Within SOGGA, the (0001) surface of MgNi3 (P63/mmc) (4.1 Å film) is found to have an average DOS within approximately ±0.2 eV of the Fermi level of 1.406 states/eV per atom, a spin polarization near E_F of -61.73 % and a largest local magnetic moment (spin contribution) of 0.529 μB.
A thin film exposing the (010) face of WPt3Ni (~14 Å thick, indexed on the ordered crystal's axes, outermost Pt replaced by Pd) was studied in r2SCAN, where its average DOS within approximately ±0.2 eV of the Fermi level equals 0.759 states/eV per atom.
Au2Pd3Sn2 (100) (C2/m, no. 12) (9.0 Å thin film) was studied in HSE06, where its average DOS within approximately ±0.2 eV of the Fermi level equals 0.352 states/eV per atom.
Within r2SCAN, a thin film exposing the (110) face of HfAu2Zn (approximately 9 Å thick, with Mn on the outermost Hf sites) is found to have an average DOS within approximately ±0.2 eV of the Fermi level of 0.379 states/eV per atom, a spin polarization near E_F of -14.01 % and a largest local magnetic moment (spin contribution) of 4.502 μB.
hcp Ru (P63/mmc) was studied in PBEsol, where its average DOS within approximately ±0.2 eV of the Fermi level equals 0.791 states/eV per atom and its mean Fermi velocity ⟨v_F⟩ equals 6.592 10⁵ m/s.
Ca2Pd2Au3 (C2/m, no. 12) was studied in HSE06, where its average DOS within approximately ±0.2 eV of the Fermi level equals 0.268 states/eV per atom.
Within HSE06, La3SnSb2 (010) (Immm, no. 71) (9.7 Å thin film) is found to have an average DOS within approximately ±0.2 eV of the Fermi level of 0.469 states/eV per atom.
Within PBEsol, Co2Hf3Ge4 (010) (C2/m, no. 12) (7.9 Å thin film) is found to have an average DOS within approximately ±0.2 eV of the Fermi level of 0.709 states/eV per atom, a spin polarization near E_F of -14.08 % and a largest local magnetic moment (spin contribution) of 0.683 μB.
V4W3 (I4/mmm, no. 139) was studied in PBEsol, where its average DOS within approximately ±0.2 eV of the Fermi level equals 0.979 states/eV per atom, its Hill shear modulus equals 47.25 GPa, its VRH-averaged elastic modulus E equals 133.2 GPa, its elastic tensor component C11 equals 379.4 GPa, its elastic tensor component C12 equals 171.1 GPa and its elastic tensor component C13 equals 185.3 GPa.
YAu (100) (Cmcm, no. 63) (5.5 Å thin film) was studied in r2SCAN+SOC, where its average DOS within approximately ±0.2 eV of the Fermi level equals 0.667 states/eV per atom.
Within LDA, BaMgAu2Zn (100) (I-4m2, no. 119) (4.3 Å thin film) is found to have an average DOS within approximately ±0.2 eV of the Fermi level of 0.376 states/eV per atom.
Within LDA, Fe2PtAu (P4/mmm, no. 123) is found to have an average DOS within approximately ±0.2 eV of the Fermi level of 0.778 states/eV per atom, a mean Fermi velocity ⟨v_F⟩ of 3.738 10⁵ m/s, a spin polarization near E_F of -56.26 % and a largest local magnetic moment (spin contribution) of 2.834 μB.
Within HISS+SOC, Ta4CoSi (100) (I422, no. 97) (12.2 Å thin film) is found to have an average DOS within approximately ±0.2 eV of the Fermi level of 0.452 states/eV per atom.
Within HSE06, Ti5Ru3 (110) (P4/mmm, no. 123) (8.6 Å thin film) is found to have an average DOS within approximately ±0.2 eV of the Fermi level of 0.449 states/eV per atom.
Within r2SCAN, Ag3Cu (11-20) (P-6m2, no. 187) (7.0 Å thin film) (remark: doubtful: the cells may differ in a second way, such as a distortion that only some of them made, so their differences needn't come from the stated change) is found to have an average DOS within approximately ±0.2 eV of the Fermi level of 0.300 states/eV per atom.
Within r2SCAN+D3(BJ)-ATM, MgZr3Rh4 (11-20) (R-3m, no. 166) (11.4 Å thin film) is found to have an average DOS within approximately ±0.2 eV of the Fermi level of 0.495 states/eV per atom.
Zr3Rh2NiGa3 (P-62m, no. 189) was studied in PBEsol, where its average DOS within approximately ±0.2 eV of the Fermi level equals 0.541 states/eV per atom, its Hill shear modulus equals 69.59 GPa, its VRH-averaged elastic modulus E equals 182.8 GPa, its elastic tensor component C11 equals 256.4 GPa, its elastic tensor component C12 equals 106.3 GPa and its elastic tensor component C13 equals 136.6 GPa.
Within PBEsol, Sr3Pd2As3 (001) (Cmcm, no. 63) (7.9 Å thin film) is found to have an average DOS within approximately ±0.2 eV of the Fermi level of 0.845 states/eV per atom.
Ca4Mg3 (11-20) (R-3, no. 148) (14.9 Å thin film) was studied in HSE06, where its average DOS within approximately ±0.2 eV of the Fermi level equals 0.776 states/eV per atom.
Within PBEsol, Li2UN2 (10-11) (P-3m1, no. 164) (10.5 Å thin film) is found to have an average DOS within approximately ±0.2 eV of the Fermi level of 0.840 states/eV per atom, a spin polarization near E_F of 74.51 % and a largest local magnetic moment (spin contribution) of 1.374 μB.
LaRhSn2 (001) (Cmcm, no. 63) (4.6 Å thin film) was studied in HSE12, where its average DOS within approximately ±0.2 eV of the Fermi level equals 0.604 states/eV per atom.
Within HISS, L12 DyAl3 is found to have an average DOS within approximately ±0.2 eV of the Fermi level of 0.841 states/eV per atom, a spin polarization near E_F of -69.99 % and a largest local magnetic moment (spin contribution) of 4.396 μB.
Ca2Y2Au3 (R-3m) was studied in LDA, where its average DOS within approximately ±0.2 eV of the Fermi level equals 0.678 states/eV per atom.
A thin film exposing the (10-11) face of Ta2W3Mo2 (thickness ≈ 11 Å, indices referred to the ordered cell) was studied in vdW-DF3-opt1, where its average DOS within approximately ±0.2 eV of the Fermi level equals 0.728 states/eV per atom.